Simulation summary

optB88-vdW//r2SCAN+rVV10 run on bare Cu(100) surface, reaction Ru(EtCp)2 → C14H17Ru* + H* (by C-H scission; Ru(EtCp)2 = bis(ethylcyclopentadienyl)ruthenium) at a full inhibitor layer of (dimethylamino)trimethylsilane (bound by SiMe3(NMe2) → SiC5H14N* + ½ H2; 2.0 per nm²), A = 1.01 nm² per cell (remark: not checked against measurements) finished: apparent barrier (transition state vs. separated reactants) = 1.28 eV, inhibitor-induced shift in transition-state energy (inhibited minus uninhibited surface, each at its best site) = 1.15 eV, energy change of reaction from isolated reactants to adsorbed products = 0.84 eV
optB88-vdW//r2SCAN+rVV10 run on clean (100) surface of TiN, reaction Mo(CO)6 → Mo(CO)5* + CO* at a full inhibitor layer of 1-octanethiol (bound by OctSH → C8H17S* + ½ H2; 5.6 per nm²), A = 1.78 nm² per cell (remark: not checked against measurements; from a constrained structure, not a true saddle; other bonds change too) finished: apparent barrier (transition state vs. separated reactants) = 8.41 eV, reaction barrier from the adsorbed state = 8.84 eV, inhibitor-induced shift in transition-state energy (inhibited minus uninhibited surface, each at its best site) = 9.23 eV
optB88-vdW//r2SCAN+rVV10 run on methylated a-SiO2 representing SiOCH, with surface densities of 2.8 nm⁻² for Si-CH3 and 1.4 nm⁻² for OH, reaction Ru(acac)2(CO)2 → Ru(acac)2(CO)* + CO (Ru(acac)2(CO)2 = bis(acetylacetonato)dicarbonylruthenium) at a full inhibitor layer of acetic acid (bound by AcOH + OH* → C2H3O2* + H2O; 0.7 per nm²), A = 1.45 nm² per cell (remark: not checked against measurements; one patch of a glass that a learned potential made; the slab may have a lower form) finished: apparent barrier (transition state vs. separated reactants) = 0.90 eV, inhibitor-induced shift in transition-state energy (inhibited minus uninhibited surface, each at its best site) = 0.49 eV, energy change of reaction from isolated reactants to adsorbed products = 0.50 eV, energy of the separated products relative to the separated reactants = 0.92 eV
r2SCAN+rVV10 run on bare W(110) surface, reaction Hf(NMe2)4 → C8H23HfN4* + H* (by C-H scission; Hf(NMe2)4 = tetrakis(dimethylamido)hafnium) at a full inhibitor layer of dichlorodimethylsilane (bound by SiMe2Cl2 → SiC2H6* + 2 Cl*; 2.0 per nm²), A = 1.48 nm² per cell (remark: not checked against measurements; the inhibitors move aside, over an unknown barrier) finished: apparent barrier (transition state vs. separated reactants) = -0.33 eV, reaction barrier from the adsorbed state = 0.53 eV, inhibitor-induced shift in transition-state energy (inhibited minus uninhibited surface, each at its best site) = 3.29 eV, energy change of reaction from isolated reactants to adsorbed products = -0.99 eV